Calculated properties

Crystal & Theory & G$_{Hill}$ [GPa] & E$_{VRH}$ [GPa] & C$_{11}$ [GPa] & C$_{12}$ [GPa] & C$_{44}$ [GPa] & VRH Poisson's ratio & measured \\
\hline
β1-Ni$_3$Si & PET-OMAD-S (machine-learned potential) & 108.6 & 282.9 & 347.2 & 184.9 & 132.0 & 0.303 & Young's modulus 139.3 GPa \\